formula  system  theory  remark  result
InGaZnO$_{4}$ in the amorphous state  In atom (neighbours O at 2.06, 2.07, 2.11 and 2.64 Å; nearest metal Ga at 3.28 Å; 1.91 Å from the defect) with the most spin in its sphere at an O vacancy (charge +1; the missing O was bonded to 2 In and 1 Ga; nearest metals In at 1.9 Å, In at 2.0 Å, Ga at 2.6 Å, Ga at 2.7 Å and In at 3.5 Å)  LAK on r²SCAN geometries  a learned potential made the glass  N$_{s}$↑ − N$_{s}$↓ in the atom's PAW sphere 0.097 electrons; p-projected spin density integrated over the atomic PAW sphere 0.077 electrons; local d spin magnetization in the PAW sphere 0.000 electrons
α-cristobalite SiO2(101) with 4.9 single silanols per nm²  band of the rock of CH3 bonded to N (mixed with the antisymmetric deformation of CH3 bonded to N; the 2nd highest in wavenumber of 5 such; one mode per cell) at the reacting site after the step O-H* + SiMe2(NMe2)2 → O-SiMe(NMe2)2* + CH4, 1.6 nm² cell  r²SCAN+rVV10  such values missed their lab check in r2SCAN+rVV10; the product may have lower forms  harmonic normal-mode frequency 1288 cm⁻¹